Simulation summary

r²SCAN on HSE06 geometries predicts that an Y–C defect pair (Y_Hf–C_O) in monoclinic HfO₂ (charge +2, spin 1/2, on the O site with 3 Hf at a mean 2.08 Å, about C1 symmetry, nucleus: Hf with 6 O at 2.06 to 2.22 Å and 1 C at 2.30 Å, 2.3 Å from the atom with the most spin) has a N↑ − N↓ in the atom's Voronoi cell of 0.096 electrons.